r2SCAN+rVV10 gives P-6m2 WN(10-12) on P63/mmc CrSb(10-10) a work of separation per unit area of 3.16 J m-2, a minimum distance across the interface d_min of 2.68 Å and a ΔΦ (WN relative to CrSb) of -0.49 eV.
r2SCAN+rVV10 predicts that the orthorhombic P(010)/hexagonal GaN(11-20) interface has a work of separation per unit area of 0.48 J m-2, a minimum distance across the interface d_min of 1.76 Å and an interfacial dipole of 0.02 eV.